First-principles data

Task: estimate the r2SCAN result for F6HfRb2 (space group P-3m1, no. 164).
Answer: rms displacement along one axis at 298 K (Rb) 0.141 Å, rms displacement along one axis at 298 K (Hf) 0.110 Å and rms displacement along one axis at 298 K (F) 0.167 Å

Q: What does r2SCAN give for AlB2GaO6 (space group R-3, no. 148)?
A: The mean phonon frequency (Ga) is 229 cm-1, the mean phonon frequency (Al) is 407 cm-1, the mean phonon frequency (B) is 917 cm-1 and the mean phonon frequency (O) is 570 cm-1.